Si0.5Ge0.5(100)(2×1) with two Cl per dimer (one on each atom), etch step (*Si)SiCl3 + HCl(g) → *SiH + SiCl4(g) (HCl breaking the last Si-Si back bond; once the site has reacted with 2 HCl), Si center with initial d(Si–Cl) = 2.04, 2.04, 2.04 Å and d(Si–Si) = 2.38 Å, breaking the 2.38 Å bond, cell area 1.22 nm²; rev-vdW-DF2//r2SCAN+rVV10 (remark: not checked against measurements; includes the strain of a crowded layer; one random arrangement of the alloy); adsorption energy of the pre-reaction complex (negative if exothermic) -0.17 eV
SiO2(101) surface in the α-cristobalite phase with a silanol number of 4.9 OH/nm² (single silanols), etch step (*O)3SiF + HF(g) → (*O)2SiF2 + *OH (HF breaking the Si-O back bond; biaxially strained by +4%), simulation box with 1.76 nm² in-plane area; HSE06-D3(BJ)//r2SCAN+rVV10 with a ωB97M-V cluster correction (remark: not checked against measurements); adsorption energy of the pre-reaction complex (negative if exothermic) -0.74 eV; E_rxn (product minus isolated reactants) -0.27 eV
otherwise clean AlSb(110) surface, reaction H2(g) + CH3* → H* + CH4(g) (exchange with a surface group; the molecule's H atom bonds to the surface group's C atom, and the rest of the molecule stays on the surface) at a surface Al atom, co-adsorbed H on an adjacent Sb, slab supercell with 1.61 nm² surface area per side; r2SCAN+rVV10 (remark: not checked against measurements); precursor-state adsorption energy before reaction (negative = bound) -0.09 eV; overall reaction energy, from separated reactants to separated products 0.10 eV; reaction energy from separated reactants to separated products, best site found -0.18 eV; reaction energy from separated reactants to adsorbed products, before desorption -0.11 eV; E_des of the gaseous product 0.21 eV
hydrogen-terminated InN(000-1) surface, reaction H(g) + H* → H2(g) (abstraction by a radical) at a surface N atom, H adatoms at 0.75 per surface atom, 1.30 nm² cell; RPBE//r2SCAN+rVV10 (remark: not checked against measurements); precursor-state adsorption energy before reaction (negative = bound) 0.05 eV; overall reaction energy, from separated reactants to separated products -0.05 eV; reaction energy from separated reactants to adsorbed products, before desorption -0.02 eV; E_des of the gaseous product -0.03 eV
hydroxylated β-Ga2O3 substrate, (010) face, OH site density 5.8 nm^-2 (terminal) and 5.8 nm^-2 (bridging), reaction O-SnMe(NMe2)2* + H2O → O-SnMe(NMe2)(OH)* + HNMe2 (co-reactant's ligand exchange; following O-H* + SnMe(NMe2)3 → O-SnMe(NMe2)2* + HNMe2; the grafted Sn is bonded to one O and one OH of the surface), slab model with a 1.37 nm² lateral cell; HSE06-D3(BJ)//r2SCAN+rVV10 (remark: not checked against measurements); precursor-state adsorption energy before reaction (negative = bound) -0.73 eV; overall reaction energy, from separated reactants to separated products -0.78 eV; reaction energy from separated reactants to separated products, best site found -0.91 eV; reaction energy from separated reactants to adsorbed products, before desorption -0.52 eV
clean GaAs(110), reaction SbH3(g) → SbH2* + H* (dissociative adsorption; SbH2 goes to the Ga atom and H to the As atom) at two bonded surface atoms (bare Ga and bare As), 1.35 nm² cell; RPBE//r2SCAN+rVV10 (remark: not checked against measurements); precursor-state adsorption energy before reaction (negative = bound) -0.02 eV; energy change on going from the separated reactants to the product 0.24 eV; E(product, best site found) − E(separated reactants) -0.25 eV
fluorinated rutile SnO2(110), with 9.3 F per nm², ligand transfer F* + HCl → Cl* + HF, which hands Cl to a top Sn atom (originally bonded to 5 O and 1 F), 1.29 nm² cell; rev-vdW-DF2//r2SCAN+rVV10 (remark: not checked against measurements; sensitive to the slab's thickness); adsorption energy of the unreacted molecule (negative = exothermic) -0.28 eV; net reaction energy including product desorption, relative to the separated reactants -0.25 eV; reaction energy from the separated reactants to the adsorbed products, before desorption -0.54 eV; desorption energy (E_des) of the gas-phase product 0.29 eV
amorphous Si3N4 with 4.3 F and 4.3 NH per nm², etch step (*N)2SiF2 + H(g) → (*N)SiF2• + *NH (H• breaking the Si-N back bond, from the N side; once the site has reacted with 1 HF), at a site with one Si that starts bonded to F at 1.58, F at 1.58, N at 1.72 and N at 1.74 Å, whose 1.74 Å bond breaks, 1.16 nm² cell; rev-vdW-DF2//r2SCAN+rVV10 (remark: not checked against measurements; one patch of a glass that a learned potential made; one site of one small amorphous model; the surface is metastable, as it has a lower form); adsorption energy of the pre-reaction complex (negative if exothermic) -0.13 eV; E(product) − E(separated reactants) at the best site found -0.60 eV
W(110), with half a layer of O in threefold hollows (2×1), reaction NH3 → NH2* + H* (dissociative adsorption), 1.13 nm² cell; rev-vdW-DF2//r2SCAN+rVV10 (remark: not checked against measurements); precursor-state adsorption energy before reaction (negative = bound) -1.09 eV; energy change on going from the separated reactants to the product -1.53 eV
a-InGaZnO4 slab with a surface OH concentration of 6.9 per nm², reaction O-H* + ZrCp(NMe2)3 → O-Zr(C5H5)(NMe2)2* + HNMe2 (first ligand exchange), simulation box cross-sectional area: 1.16 nm2; RPBE//r2SCAN+rVV10 (remark: not checked against measurements; one patch of a glass that a learned potential made); energy of adsorption of the unreacted species (exothermic taken as negative) 0.29 eV; energy of the separated products relative to the separated reactants -0.12 eV; overall reaction energy at the most favourable site found (isolated reactants → isolated products) -0.85 eV; reaction energy from isolated reactants to adsorbed products (before desorption) 0.13 eV; desorption energy E_des of the gaseous product -0.25 eV
GaN(10-10) with every surface Ga capped by one NH2 and every surface N by one H, reaction N-H* + AlMe3 → N-AlMe2* + CH4 (first ligand exchange), simulation box cross-sectional area: 0.99 nm2; rev-vdW-DF2//r2SCAN+rVV10 (remark: not checked against measurements); energy of adsorption of the unreacted species (exothermic taken as negative) -1.35 eV; energy of the separated products relative to the separated reactants -1.92 eV; overall reaction energy at the most favourable site found (isolated reactants → isolated products) -2.35 eV; reaction energy from isolated reactants to adsorbed products (before desorption) -2.06 eV; desorption energy E_des of the gaseous product 0.14 eV
(0001) facet of LaF3, ligand transfer F* + TiBr4 → Br* + TiFBr3, which hands Br to a top La atom (originally bonded to 9 F), periodic surface cell, 1.33 nm² in area; ωB97M-V//r2SCAN+rVV10 (remark: not checked against measurements); adsorption energy of the unreacted molecule (negative = exothermic) -1.35 eV
I/Si(100)-(2×1) with I-Si-Si-I dimers, etch step (*Si)2(*SiI)SiI + HF(g) → (*Si)2SiIF + *SiHI (HF breaking the Si-Si dimer bond), simulation box with 1.18 nm² in-plane area; RPBE//r2SCAN+rVV10 (remark: not checked against measurements; includes the strain of a crowded layer); adsorption energy of the pre-reaction complex (negative if exothermic) -0.06 eV; E_rxn (product minus isolated reactants) 0.92 eV
bixbyite In2O3(111) ALD starting surface with 3.4 bridging hydroxyls (OH) per nm², reaction O-H* + Ga(NMe2)3 → O-Ga(NMe2)2* + HNMe2 (first ligand exchange), slab model with a 1.78 nm² lateral cell; HSE06-D3(BJ)//r2SCAN+rVV10 (remark: not checked against measurements; a more strongly bound state lies off this path); precursor-state adsorption energy before reaction (negative = bound) -2.86 eV
clean GaSb(110) slab, etch step *Ga + *SbH2 + HF(g) → *Ga-F + SbH3(g) (HF turning SbH2 into SbH3; once the site has reacted with 2 HF), periodic surface cell, 1.58 nm² in area; rev-vdW-DF2//r2SCAN+rVV10 (remark: not checked against measurements; the reference surface relaxed to a lower form); adsorption energy of the unreacted molecule (negative = exothermic) -0.47 eV; net reaction energy including product desorption, relative to the separated reactants 0.90 eV; reaction energy from the separated reactants to the adsorbed products, before desorption 0.25 eV
HfF4(100), ligand transfer F* + SnCl4 → Cl* + SnFCl3, which hands Cl to a top Hf atom (originally bonded to 6 F), 1.52 nm² cell; HSE06-D3(BJ)//r2SCAN+rVV10 (remark: not checked against measurements); adsorption energy of the unreacted molecule (negative = exothermic) -0.71 eV; net reaction energy including product desorption, relative to the separated reactants 0.58 eV; reaction energy from the separated reactants to the adsorbed products, before desorption -0.32 eV; desorption energy (E_des) of the gas-phase product 0.89 eV